Calculated properties

Compound & System & Functional & Remark & Result \\
\hline
free-standing (100) slab of tetragonal (P42/nmc) ZrO2 with 8 cation layers & nitrogen incorporated at both surfaces, 1 × (2 N replacing 3 O) per side in each 37 Å² surface cell, axes of the 3.6 × 3.6 × 5.2 Å cell & HSE06 on r2SCAN+rVV10 geometries & not checked against measurements; it may have no barrier to the lower form; only metastable; the k-mesh can miss a band edge & EA (bulk band edge, mean of both faces) 1.34 eV \\
unsupported 3-cation-layer Hf0.5Zr0.5O2 (110) slab cleaved from the monoclinic P21/c phase & alternating Hf/Zr atomic layers, clean surfaces & one-shot HSE06 on r2SCAN+rVV10 orbitals and geometries & not checked against measurements; it may have no barrier to the lower form; only metastable; the k-mesh can miss a band edge & E_vac − E_CBM(bulk) at the surface with the higher vacuum level 1.21 eV; E_vac − E_CBM(bulk) at the face with the lower vacuum level 1.17 eV \\
free-standing (110) slab of tetragonal (P42/nmc) HfO2 with 4 cation layers & Miller indices referred to a 3.6 × 3.6 × 5.2 Å cell, clean surface, symmetry-constrained & one-shot HSE06 on r2SCAN+rVV10 orbitals and geometries & not checked against measurements; keeps its phase only while its symmetry is held; the k-mesh can miss a band edge & EA (bulk band edge, mean of both faces) 2.71 eV \\